Simulation summary

| compound | system | functional | remark | acceptor level (0/−) below Ec [eV] | acceptor ionization energy (0/−) [eV] |
|---|---|---|---|---|---|
| N occupying the oxygen site in underdense a-InGaZnO₄ (ρ = 5.24 g cm⁻³) | oxygen position formerly bound to gallium (1.82 Å), zinc (1.90 Å) and indium (2.11 Å) | HSE06 hybrid DFT | a learned potential made the glass; not checked against measurements, and a related check on crystals missed; a single hole may be bound too weakly; one site in one model; includes a lasting rearrangement of the glass | 0.89 | 1.78 |